1. N2H4* decomposition to 2 NH2* on the (321) surface of molybdenum already carrying 2.4 cyclopentadienyl (Cp) groups per square nanometer, 1.67 nm² cell: rev-vdW-DF2 (remark: this method missed its lab check on clean surfaces' barriers; the layer rearranges into a lower form than its reference; the layer has a lower arrangement that the search missed) reverse activation barrier from the separately adsorbed products 3.55 eV
2. amorphous In-Zn oxide (In:Zn = 1:3), Zn atom (bonded to 4 O at 1.98 to 2.08 Å), defect-free, quenched sample 6: HSE06 on r2SCAN geometries (remark: such values missed their lab check; a learned potential made the glass) nuclear quadrupole coupling constant C_Q of ⁶⁷Zn 21.3 MHz
3. α-aluminium oxide, carbon–zirconium defect pair (C_{Al}–Zr_{Al}), charge -1, spin 1/2, about C1 symmetry, nucleus: O with 3 Al at 1.77 to 1.88 Å, 2.45 Å from the atom with the most spin: HSE06 (remark: this charge is never the stable one) p contribution to the site's PAW-sphere spin magnetisation 0.022 electrons
4. an extra Ag atom in amorphous ZrSiO4, mean over cells' lowest sites: PBEsol on r2SCAN geometries (remark: not checked against measurements; a learned potential made the glass; inside a band) charge-state transition level (+/2+) referenced to the VBM -0.03 eV
5. titanium silicocarbide (Ti3SiC2) [No. 194], one H atom captured by the Si monovacancy, H next to 3 Ti: r²SCAN (remark: rough, from a coarse k-mesh) Ω_rel 0.6 Å3
6. gas-phase ion-pair formation e⁻ + SiCl3(NEtMe) → SiCl3⁻ + NEtMe⁺ (rearranged) + e⁻: CCSD(T)//ωB97X-D3(BJ) (remark: not checked against measurements) 0 K thermochemical limit for the reaction 6.55 eV
7. unsupported ultrathin film of rutile-phase TiO2 (P42/mnm) consisting of 4 cation planes parallel to (110), 2×1 cell, with 1 × (3 O replaced by 2 N) on each face per 38 Å² cell: one-shot HSE06 on r2SCAN+rVV10 orbitals and geometries (remark: not checked against measurements) surface formation energy (mean of both faces, relative to the crystal and free NH3 and H2O at 0 K) 2.3 J m⁻², reaction energy per 3 O replaced by 2 N in the bare film, consuming NH3 and releasing H2O (negative if favorable) 4.494 eV, change in ionization potential relative to the bare film (from the bulk VBM, averaged over both surfaces) -0.92 eV
8. gaseous ZnH2, name: zinc dihydride: G0W0@ωB97X-D3(BJ)//ωB97X-D3(BJ) binding energy of the occupied level numbered 1 from the HOMO, degenerate sets counted once 10.8 eV
9. sphalerite (zinc(II) sulfide), silver substituting for zinc (Ag_{Zn}), net spin 2 μB at charge +1 and 1 μB at charge 0: r²SCAN (remark: one charge would lose its carrier to a band; depends on the cell's size; such energies were too low in their lab check) vertical PL energy, conduction band electron captured by the defect at q = +1 2.61 eV, vertical excitation energy from the VBM to the defect level, initial charge state +1 0.10 eV
10. reaction Ru(dmbd)(CO)3* → Ru(dmbd)(CO)2* + CO* on Ru(10-15) precovered with 5.9 O per nm², 1.69 nm² cell, dmbd: 2,3-dimethylbutadiene: r2SCAN+rVV10//rev-vdW-DF2 (remark: the same calculation in rev-vdW-DF2 missed its lab check on clean surfaces' barriers; the search may have missed a lower arrangement of the layer; the clean surface was searched harder than the layer; it binds differently on the clean surface) E_TS(covered) − E_TS(clean), both relative to the gas phase 1.88 eV
11. single Zn atom adsorbed on Cu(100): PBEsol (remark: the same calculation in r2SCAN+rVV10 missed its lab check on barriers) adatom migration barrier for hopping in the most favorable direction 0.384 eV, E_a (exchange mechanism, adatom with surface atom) 0.935 eV
12. elementary step Al(CH3)2Cl* → Al(CH3)2* + Cl* on IrAl(110) (Al/Ir termination, CH2CHCH2 precoverage 2.9 nm⁻²), 1.02 nm² cell: harmonic transition-state theory on RPBE//rev-vdW-DF2 (remark: the layer rearranges into a higher form than its reference, and a lower one may exist; may be too fast, as any rise to the separated fragments isn't counted) log10 of the forward rate constant in s⁻¹ at 200 °C -1.9, log10 of the forward rate constant in s⁻¹ at 300 °C 0.6, log10 of the forward rate constant in s⁻¹ at 400 °C 2.3, log10 of the reactive sticking coefficient at 300 °C, neglecting site blocking by the layer -17.9
13. fragmentation of surface-bound CoH(PF3)4 into surface-bound CoH(PF3)3 and PF3 on silicon-terminated CoSi2(111) with 16.1 predeposited silicon atoms per square nanometer, 1.49 nm² cell: rev-vdW-DF2 (remark: the barrier may be too high, as the path starts above the reactants' lowest state; the saddle is mainly another motion than the bond's breaking) length of the breaking Co-P bond in the transition state 2.31 Å, imaginary frequency of the transition state (magnitude, rigid slab) 20 1/cm, transition-state net Bader charge of the adsorbate -0.67 e, ΔZPE‡ (forward) -0.05 eV
14. an intermediate of the gas-phase ligand exchange GaH(C2H5)2 + BH3 → GaH2(C2H5) + BH2CH2CH3, singlet, with both the old and the new bonds: ωB97X-D3(BJ) Ga–C distance (bond broken in the reaction) 2.29 Å, Mayer bond order for the gallium–carbon bond that undergoes cleavage in the reaction 0.32, B–H distance (bond broken in the reaction) 1.31 Å, Mayer bond order for the boron–hydrogen bond that undergoes cleavage in the reaction 0.48, r(Ga–H) for the bond made in the reaction 1.74 Å, Ga-H Mayer bond order (bond formed by the reaction) 0.46
15. ZrBr2* on Al-terminated D0₂₃ (tI16) ZrAl3(110): optB88-vdW//rev-vdW-DF2 (remark: the same calculation in rev-vdW-DF2 missed its lab check) E_form (ref. Zr(s), HBr(g), H2(g)) -4.26 eV
16. In-Ga-Zn oxide (amorphous, 1:1:2 metal atomic ratio), O atom (bonded to 1 In and 2 Ga; to 1 In, 1 Ga and 1 Zn without the defect; 2.48 Å from the defect) at interstitial H (charge -1; as H on metal; nearest metals Zn at 1.6 Å, In at 1.9 Å, Ga at 2.5 Å, Ga at 3.0 Å and Ga at 3.4 Å): r²SCAN (remark: not checked against measurements; a learned potential made the glass; usually not the lowest form at this charge; includes a lasting rearrangement of the glass; without the cell's charged background, about 0.2 eV higher per unit of positive charge; with the core hole its sign may differ) initial-state O 1s core-level binding energy shift relative to the O average in the defect-free film -0.22 eV, O 1s BE shift (initial state only, same atom, defective minus pristine) -0.12 eV
17. pseudomorphic Si0.5Ge0.5 on Si(001), Ge atom (bonded to 2 Si at 2.40 to 2.41 Å and 1 Ge at 2.58 Å; 2.1 Å from the defect's centre; 2.2 Å into the Si0.5Ge0.5 from the interface) at a Ge vacancy (charge 0; 0.7 Å into the Si0.5Ge0.5 from the interface) in a stack: PBEsol ΔSCF on HSE06 geometries (remark: atoms' shifts narrowly missed their lab check; one small model of the interface; includes a wider rearrangement of the stack; atoms move off their sites) change in the same atom's Ge 2p binding energy on introducing the defect -0.20 eV, Ge 2p initial-state shift referenced to the same atom without the defect 0.07 eV, contribution of final-state screening to the germanium 2p XPS shift compared with the same atom without the defect -0.27 eV
18. Si(111):H (one H atop each top-layer Si atom) at an added H coverage of 3.5 per nm², removal of one surface atom as SiH2(g), 1.15 nm² cell: HSE06//r2SCAN+rVV10 (remark: not checked against measurements; a rebuilt layer, which a real surface needn't reach; an upper bound) energy cost of removal at the easiest site found, with any ligands abstracted from the surface 2.74 eV
19. p(2×2) asymmetric-dimer phase of clean Si0.5Ge0.5(100), C atom (bonded to 3 H and Al; one of 2 alike) of intact adsorbed AlMe2Cl, coverage 0.82 per nm²: HSE06 ΔSCF on r2SCAN+rVV10 geometries (remark: its lab check passed, but had no case like this; one random arrangement of the alloy; at best metastable, as a reacted form is lower) BE(C 1s) relative to E_vac of the surface prior to adsorption (single-line experimental calibration) 288.30 eV
20. hydroxylated β-Ga2O3 substrate, (010) face, OH site density 5.8 nm^-2 (terminal) and 5.8 nm^-2 (bridging), reaction OH* + tBuOH → OtBu* + H2O (surface group's replacement), 1.37 nm² cell: ωB97M-V//r2SCAN+rVV10 (remark: not checked against measurements) pre-reaction adsorption energy, negative when bound -1.07 eV, reaction energy after desorption of the gaseous product, relative to the separated reactants -0.15 eV, reaction energy at the most stable site found, from separated reactants to separated products -0.21 eV, ΔE_rxn from the separated reactants to the adsorbed products, prior to desorption -1.00 eV, energy required to desorb the gaseous product 0.85 eV
21. two-step thermal ALD of Rh on Rh(100), with a [RhCl(CO)2]2 dose followed by a B2H6 dose, doses: 10 Pa for 2 s then 100 Pa for 10 s, with 5 s purges: a mean-field microkinetic model on optB88-vdW//rev-vdW-DF2 (worse than guessing on published processes) (remark: this model missed its lab check; the model has no sink for the precursor's carbon, so any that stays limits growth; saturation is unsure, as dense layers rebuild the surface) ALD window start temperature (temperature scan 50 to 400 °C) 100 °C
22. amorphous In-Ga oxide (In:Ga = 2:1), O atom (neighbours In at 2.04 Å (which has 5 O), In at 2.15 Å (6 O), In at 2.31 Å (6 O)), defect-free, quenched sample 3, 1 eV broadening, energy scale calibrated to ZnO's measured peak: r2SCAN with a full core hole (remark: not checked against measurements; a learned potential made the glass) oxygen K-edge photoabsorption cross section at peak 1 of 3 1.07 Mb, O K-edge XAS intensity at the top of peak 2 of 3 (as a cross section) 0.69 Mb, absolute height of the 3rd of 3 oxygen K-edge absorption peaks 0.63 Mb
23. zinc(II) oxide (ZnO), cobalt substituting for zinc (Co_{Zn}), net spin 4 μB at charge +1 and 3 μB at charge 0: HISS + one-dimensional multiphonon theory with HSE06 coupling (remark: other routes probably dominate; such values missed their lab check badly, and real capture can be far faster) direct multiphonon hole capture cross-section at 300 K, charge state 0 1.3e-17 cm²
24. a-In-Ga-O (cation ratio In:Ga = 1:1), H atom (neighbours Ga at 1.57 Å (which has 3 O); nearest O at 2.61 and 2.74 Å) at an O vacancy holding one H (charge 0; as H on metal; the missing O was bonded to 3 In and 1 Ga; nearest metals Ga at 2.1 Å, In at 2.5 Å, In at 2.7 Å, In at 3.2 Å and In at 3.2 Å): r²SCAN (remark: not checked against measurements; a learned potential made the glass; this form is never the stable one in HSE06) ¹H isotropic hyperfine coupling constant 27.5 MHz, A_min(¹H) (hyperfine principal value of smallest magnitude) 24.0 MHz, ¹H hyperfine interaction along the principal axis of second-strongest coupling 24.1 MHz, largest-magnitude eigenvalue of the ¹H hyperfine matrix 34.2 MHz
25. a-In-Ga-O (cation ratio In:Ga = 1:5), Ga atom (bonded to 4 O; 3.24 Å from the defect) at interstitial H (charge +1; as a hydroxyl; nearest metals Ga at 2.4 Å, Ga at 2.6 Å, Ga at 2.9 Å, Ga at 2.9 Å and In at 3.1 Å): r²SCAN (remark: such values missed their lab check; a learned potential made the glass; includes a lasting rearrangement of the glass) ⁷¹Ga quadrupole coupling C_Q (eQV_zz/h) 18.5 MHz, quadrupolar asymmetry parameter η_Q 0.55
26. bare (-111) surface of monoclinic HfO2, F atom (bonded to Cl, and to Hf of the surface; F-Cl 1.85 Å, F-surface Hf 2.29 Å) of intact adsorbed ClF3, coverage 0.76 per nm²: r2SCAN on r2SCAN+rVV10 geometries (remark: at best metastable, as a reacted form is lower; less sure, as electrons probably drifted into a level that the hole pulls down) Bader atomic charge q(F) in the core-hole final state, hole charge counted 0.02 e, change in adsorbate Bader electron population from the ground state to the core-hole state (overestimates electron transfer) 0.39
27. wurtzite GaN alloyed with Ca and Sn at 8.33% and 8.33% of the cation sites, respectively, stress-free, one quasi-random Ga40Ca4Sn4N48 cell, uniform polarization reversal through the layered hexagonal structure: PBEsol (remark: not checked against measurements) polarization switching barrier 367.6 meV per formula unit, relative energy of the reversed state (initial state = 0, dopants not redistributed) 5.9 meV per formula unit, spontaneous polarization P_s (half the switched charge along c) 126.0 μC/cm2
28. diamond(111) with F on all top C atoms, one apiece, etch step (*C)3CF + F(g) → (*C)2CF2 + *C• (F• breaking the C-C back bond), 0.88 nm² cell: HSE06-D3(BJ)//r2SCAN+rVV10 with a ωB97M-V cluster correction (remark: r2SCAN+rVV10 missed its lab check on barriers; semilocal DFT tends to lower or remove radicals' barriers) energy barrier from the adsorbed state 6.18 eV, E_TS − E_separated reactants 6.16 eV
29. Al3Ni2 [No. 164], Hf dissolved, rich limits set by the pure elements or spontaneous vacancies, ignoring other compounds: PBEsol on r2SCAN geometries (remark: the same calculation in r2SCAN missed its lab check; this route is in doubt) equilibrium E_a for Al-vacancy-assisted diffusion from the ground-state site, Ni-rich 2.53 eV, equilibrium E_a for Al-vacancy-assisted diffusion from the ground-state site, Al-rich 3.57 eV
30. interstitially incorporated Ge in H-containing amorphous SiOCN (11% H), charge 0, mean over cells: r²SCAN (remark: the glass is a bond-switching model) atoms-in-molecules charge of Ge at the migration TS 0.61 e, net spin moment at the migration saddle point 0.0 μB, nearest-neighbour distance of Ge at the migration saddle point 1.89 Å, elastic strain energy of the glass network at the migration transition state 3.63 eV
31. (2×1)-O on W(110), 0.5 ML, threefold hollow adsorption, band of the rock of CH3 bonded to Si (mixed with the antisymmetric Si-C stretch of CH3 bonded to Si; the 3rd highest in wavenumber of 3 such; 3 modes per cell) at the reacting site after the step SiMe3(NMe2) → SiMe3* + NMe2*, 1.1 nm² cell: PBEsol (remark: such values missed their lab check in r2SCAN+rVV10; the product may have lower forms) intensity-weighted band center in the harmonic approximation 653 1/cm
32. In-Ga-Zn oxide (amorphous, 2:1:1 metal atomic ratio), O atom (neighbours In at 2.07 Å (which has 5 O), In at 2.23 Å (6 O), In at 2.27 Å (6 O), In at 2.39 Å (5 O); 2.26 Å from the defect) at an O vacancy (charge +2; the missing O was bonded to 3 In and 1 Ga; nearest metals In at 2.2 Å, In at 2.3 Å, Ga at 2.4 Å, In at 2.5 Å and In at 3.3 Å), 1 eV broadening, energy scale calibrated to ZnO's measured peak: r2SCAN with half a core hole (remark: such values missed their lab check; a learned potential made the glass) onset energy of the oxygen K-edge NEXAFS spectrum at the 0.25 Mb level 531.02 eV, normalized first moment of the O K-edge XAS spectrum over 528–548 eV 538.17 eV, X-ray absorption peak energy E_p (O K edge, 1st of 2 peaks) 532.9 eV, O K-edge photoabsorption peak location (no. 2 of 2) 541.3 eV